| Formula | Symmetry | Theory | Result |
|---|---|---|---|
| Gd6PoO12 | R-3 | r2SCAN meta-GGA | mean spins with what they induce (Gd) 7 μB |
| BaSmFe2O5 | P4/mmm | r2SCAN meta-GGA | mean spins with what they induce (Fe) 4.26 μB |
| trigonal NaBiMnCl6 | P-31c | r2SCAN+U+rVV10 | mean spins with what they induce (Mn) 5 μB |
| ZnVO3 | Pnma | r2SCAN+U | mean spins with what they induce (V) 1 μB |
| KSrFeCl5 | C2/c | r2SCAN+U+rVV10 | mean spins with what they induce (Fe) 4 μB |
| trigonal BaPtAsO6 | P312 | r2SCAN meta-GGA | mean spins with what they induce (Pt) 1 μB |
| Ba2RuN3 | Cmce | r2SCAN meta-GGA | mean spins with what they induce (Ru) 0.71 μB |
| monoclinic La8CoPdPt2 | P2/m | r2SCAN meta-GGA | mean spins with what they induce (Co) 0.64 μB |
| V3Cr3As2 | R32 | r2SCAN meta-GGA | mean spins with what they induce (V) 0.42 μB; mean spins with what they induce (Cr) 0.74 μB |
| cubic CsNi2F6 | Fd-3m | r2SCAN meta-GGA | mean spins with what they induce (Ni) 1.5 μB |
| triclinic SrAg2InF8 | P-1 | r2SCAN meta-GGA | mean spins with what they induce (Ag) 0.50 μB |
| rhombohedral TiVO3 | R-3 | r2SCAN meta-GGA | mean spins with what they induce (V) 2.54 μB |